At the r2SCAN level, TaBe3 in R-3m shows a Ta 5d orbital occupancy per atom of 3.8 and an occupied Ta 5d band center relative to the Fermi level of -1.92 eV.

At the r2SCAN level, ScZrFeCu in F-43m shows a Sc 3d orbital occupancy per atom of 1.9, an occupied Sc 3d band center relative to the Fermi level of -1.76 eV, a Zr 4d orbital occupancy per atom of 3.3, an occupied Zr 4d band center relative to the Fermi level of -1.92 eV, a Fe 3d orbital occupancy per atom of 6.9 and an occupied Fe 3d band center relative to the Fermi level of -1.48 eV.

According to r2SCAN, orthorhombic La2Ni2ZnGa3 intermetallic in Cmmm has a Zn 3d orbital occupancy per atom of 9.9, an occupied Zn 3d band center relative to the Fermi level of -7.38 eV, a Ga 4s orbital occupancy per atom of 1.2, an occupied Ga 4s band center relative to the Fermi level of -6.39 eV, a Ga 4p orbital occupancy per atom of 2.3 and an occupied Ga 4p band center relative to the Fermi level of -2.29 eV.

At the r2SCAN level, tetragonal Sc4Fe3Ga16 intermetallic in P4/mmm shows a Ga 4p orbital occupancy per atom of 2.2 and an occupied Ga 4p band center relative to the Fermi level of -3.81 eV.

At the r2SCAN level, RaPb(SO4)2 in Pmc21 shows an O 2p orbital occupancy per atom of 4.9 and a mean energy of the filled oxygen 2p states measured from the valence band edge of -2.54 eV.

According to r2SCAN, orthorhombic Ba3Au4In4 intermetallic in Immm has a Ba 5p orbital occupancy per atom of 6.0, an occupied Ba 5p band center relative to the Fermi level of -13.85 eV, an Au 5d orbital occupancy per atom of 9.7, an occupied Au 5d band center relative to the Fermi level of -4.59 eV, an In 5s orbital occupancy per atom of 1.5 and an occupied In 5s band center relative to the Fermi level of -5.32 eV.

According to r2SCAN+rVV10, monoclinic scandium indium iodide ScIn4I7 in C2/m has a Sc 3d orbital occupancy per atom of 1.7, an In 5s orbital occupancy per atom of 1.9, a mean energy of the filled indium 5s states measured from the valence band edge of -3.14 eV, an In 5p orbital occupancy per atom of 1.0, an I 5p orbital occupancy per atom of 5.3 and a mean energy of the filled iodine 5p states measured from the valence band edge of -2.40 eV.

According to r2SCAN, tetragonal GdBi2O4Cl in P4/mmm has a Gd 5d orbital occupancy per atom of 1.1, a mean energy of the filled gadolinium 5d states measured from the valence band edge of -2.83 eV, a Gd 4f orbital occupancy per atom of 7.1, a mean energy of the filled gadolinium 4f states measured from the valence band edge of -2.25 eV, a Bi 6s orbital occupancy per atom of 1.7 and a mean energy of the filled bismuth 6s states measured from the valence band edge of -8.22 eV.

According to r2SCAN+rVV10, C8H6O4 in P21/c has a C 2p orbital occupancy per atom of 2.3, a mean energy of the filled carbon 2p states measured from the valence band edge of -6.40 eV, a H 1s orbital occupancy per atom of 0.6, a mean energy of the filled hydrogen 1s states measured from the valence band edge of -6.90 eV, an O 2p orbital occupancy per atom of 4.1 and a mean energy of the filled oxygen 2p states measured from the valence band edge of -5.85 eV.

At the r2SCAN level, orthorhombic tantalum iridium boride Ta2IrB2 in Immm shows a Ta 5d orbital occupancy per atom of 3.9, an occupied Ta 5d band center relative to the Fermi level of -3.32 eV, an Ir 5d orbital occupancy per atom of 7.7, an occupied Ir 5d band center relative to the Fermi level of -4.27 eV, a B 2p orbital occupancy per atom of 2.6 and an occupied B 2p band center relative to the Fermi level of -4.78 eV.

At the r2SCAN+rVV10 level, Sr6Bi2AsN in P21/c shows a Bi 6s orbital occupancy per atom of 1.8, a mean energy of the filled bismuth 6s states measured from the valence band edge of -9.78 eV, a Bi 6p orbital occupancy per atom of 4.9, a mean energy of the filled bismuth 6p states measured from the valence band edge of -1.23 eV, an As 4s orbital occupancy per atom of 1.8 and a mean energy of the filled arsenic 4s states measured from the valence band edge of -9.14 eV.

According to r2SCAN, monoclinic Co3Ni2Ga3 intermetallic in Pm has a Co 3d orbital occupancy per atom of 7.8, an occupied Co 3d band center relative to the Fermi level of -2.72 eV, a Ni 3d orbital occupancy per atom of 8.9, an occupied Ni 3d band center relative to the Fermi level of -2.28 eV, a Ga 4s orbital occupancy per atom of 1.2 and an occupied Ga 4s band center relative to the Fermi level of -7.81 eV.

At the r2SCAN level, tetragonal strontium copper gallium germanide Sr2Cu4GaGe3 in P-4m2 shows a Cu 3d orbital occupancy per atom of 9.7, an occupied Cu 3d band center relative to the Fermi level of -3.29 eV, a Ga 4s orbital occupancy per atom of 1.4, an occupied Ga 4s band center relative to the Fermi level of -6.11 eV, a Ga 4p orbital occupancy per atom of 2.5 and an occupied Ga 4p band center relative to the Fermi level of -2.87 eV.

At the r2SCAN+rVV10 level, monoclinic La6P2NTe3 in C2/m shows a La 5d orbital occupancy per atom of 2.0, an occupied La 5d band center relative to the Fermi level of -2.80 eV, a La 4f orbital occupancy per atom of 0.2, an occupied La 4f band center relative to the Fermi level of -2.29 eV, a P 3p orbital occupancy per atom of 3.7 and an occupied P 3p band center relative to the Fermi level of -2.63 eV.

According to r2SCAN+rVV10, monoclinic barium copper thorium selenide Ba2Cu2ThSe5 in C2/m has a Ba 5p orbital occupancy per atom of 6.0, a mean energy of the filled barium 5p states measured from the valence band edge of -13.06 eV, a Cu 3d orbital occupancy per atom of 9.8, a mean energy of the filled copper 3d states measured from the valence band edge of -1.96 eV, a Th 6d orbital occupancy per atom of 2.4 and a Th 5f orbital occupancy per atom of 0.6.

At the r2SCAN+rVV10 level, Rb2PbHBr5 in Cmc21 shows a Rb 4p orbital occupancy per atom of 6.0, a mean energy of the filled rubidium 4p states measured from the valence band edge of -9.56 eV, a Pb 6s orbital occupancy per atom of 2.0, a mean energy of the filled lead 6s states measured from the valence band edge of -6.36 eV, a Pb 6p orbital occupancy per atom of 1.4 and a H 1s orbital occupancy per atom of 0.5.

According to r2SCAN+U+rVV10, NiCo2O6 in C2/m has a Ni 3d orbital occupancy per atom of 7.9, a mean energy of the filled nickel 3d states measured from the valence band edge of -3.60 eV, a Co 3d orbital occupancy per atom of 6.9, a mean energy of the filled cobalt 3d states measured from the valence band edge of -3.49 eV, an O 2p orbital occupancy per atom of 4.8 and a mean energy of the filled oxygen 2p states measured from the valence band edge of -3.00 eV.

According to r2SCAN+rVV10, monoclinic NpSbBr6 in C2 has a Np 6d orbital occupancy per atom of 1.7, a Np 5f orbital occupancy per atom of 4.2, a mean energy of the filled neptunium 5f states measured from the valence band edge of -0.24 eV, a Sb 5s orbital occupancy per atom of 2.0, a mean energy of the filled antimony 5s states measured from the valence band edge of -8.53 eV and a Sb 5p orbital occupancy per atom of 2.1.

According to r2SCAN+U+rVV10, monoclinic bismuth manganese bromide Bi2MnBr8 in C2/m has a Bi 6s orbital occupancy per atom of 2.0, a mean energy of the filled bismuth 6s states measured from the valence band edge of -9.98 eV, a Bi 6p orbital occupancy per atom of 2.0, a Mn 3d orbital occupancy per atom of 5.2, a mean energy of the filled manganese 3d states measured from the valence band edge of -3.27 eV and a Br 4p orbital occupancy per atom of 5.4.

According to r2SCAN, rhombohedral niobium nitride Nb3N2 in R-3c has a Nb 4d orbital occupancy per atom of 3.8, an occupied Nb 4d band center relative to the Fermi level of -3.43 eV, a N 2p orbital occupancy per atom of 4.0 and an occupied N 2p band center relative to the Fermi level of -6.25 eV.

At the r2SCAN level, monoclinic La5Rh2Au5 intermetallic in C2/m shows a La 5d orbital occupancy per atom of 2.1, an occupied La 5d band center relative to the Fermi level of -2.53 eV, a La 4f orbital occupancy per atom of 0.2, an occupied La 4f band center relative to the Fermi level of -2.26 eV, a Rh 4d orbital occupancy per atom of 8.4 and an occupied Rh 4d band center relative to the Fermi level of -2.11 eV.

According to r2SCAN, La2Zn2Ge in C2/m has a Ge 4s orbital occupancy per atom of 1.5, an occupied Ge 4s band center relative to the Fermi level of -8.56 eV, a Ge 4p orbital occupancy per atom of 3.3 and an occupied Ge 4p band center relative to the Fermi level of -2.35 eV.

At the r2SCAN level, AgPdO2 in C2/m shows an Ag 4d orbital occupancy per atom of 9.7, a mean energy of the filled silver 4d states measured from the valence band edge of -3.49 eV, a Pd 4d orbital occupancy per atom of 8.2, a mean energy of the filled palladium 4d states measured from the valence band edge of -3.27 eV, an O 2p orbital occupancy per atom of 4.9 and a mean energy of the filled oxygen 2p states measured from the valence band edge of -4.16 eV.

At the r2SCAN+rVV10 level, monoclinic TlBiGeS4 in P21/c shows a Ge 4s orbital occupancy per atom of 1.2, a mean energy of the filled germanium 4s states measured from the valence band edge of -9.89 eV, a Ge 4p orbital occupancy per atom of 2.2, a S 3p orbital occupancy per atom of 4.6 and a mean energy of the filled sulfur 3p states measured from the valence band edge of -2.06 eV.

According to r2SCAN, rhombohedral Ba2CuO2Cl in R-3m has a Cl 3p orbital occupancy per atom of 5.7 and a mean energy of the filled chlorine 3p states measured from the valence band edge of -3.87 eV.

At the r2SCAN level, B2 WMo in Pm-3m shows a W 5d orbital occupancy per atom of 4.8, an occupied W 5d band center relative to the Fermi level of -3.09 eV, a Mo 4d orbital occupancy per atom of 5.2 and an occupied Mo 4d band center relative to the Fermi level of -3.05 eV.

At the r2SCAN level, hexagonal SiP2O7 in P63/m shows a Si 3p orbital occupancy per atom of 1.0, a mean energy of the filled silicon 3p states measured from the valence band edge of -6.97 eV, a P 3p orbital occupancy per atom of 1.1, a mean energy of the filled phosphorus 3p states measured from the valence band edge of -5.99 eV, an O 2p orbital occupancy per atom of 5.1 and a mean energy of the filled oxygen 2p states measured from the valence band edge of -3.17 eV.

At the r2SCAN level, monoclinic copper indium aluminum selenide CuInAl4Se8 in C2 shows a Se 4p orbital occupancy per atom of 4.6 and a mean energy of the filled selenium 4p states measured from the valence band edge of -3.14 eV.

At the r2SCAN+rVV10 level, trigonal Cs3BaGe2Cl9 in P-3m1 shows a Cs 5p orbital occupancy per atom of 6.0, a mean energy of the filled cesium 5p states measured from the valence band edge of -8.17 eV, a Ba 5p orbital occupancy per atom of 6.0, a mean energy of the filled barium 5p states measured from the valence band edge of -12.40 eV, a Ge 4s orbital occupancy per atom of 1.9 and a mean energy of the filled germanium 4s states measured from the valence band edge of -6.24 eV.

At the r2SCAN level, orthorhombic CsZnPO4 in Pnma shows an O 2p orbital occupancy per atom of 5.2 and a mean energy of the filled oxygen 2p states measured from the valence band edge of -2.59 eV.

At the r2SCAN level, Eu4Mg3H14 in P-62m shows a Eu 5d orbital occupancy per atom of 1.5, a mean energy of the filled europium 5d states measured from the valence band edge of -4.29 eV, a Eu 4f orbital occupancy per atom of 6.9, a mean energy of the filled europium 4f states measured from the valence band edge of -0.16 eV, a H 1s orbital occupancy per atom of 1.3 and a mean energy of the filled hydrogen 1s states measured from the valence band edge of -4.55 eV.

According to r2SCAN+rVV10, Pb9TiO11 in P4 has a Pb 6s orbital occupancy per atom of 1.7, a mean energy of the filled lead 6s states measured from the valence band edge of -6.24 eV, a Pb 6p orbital occupancy per atom of 1.2, a mean energy of the filled lead 6p states measured from the valence band edge of -2.95 eV, a Ti 3d orbital occupancy per atom of 2.0 and a mean energy of the filled titanium 3d states measured from the valence band edge of -3.29 eV.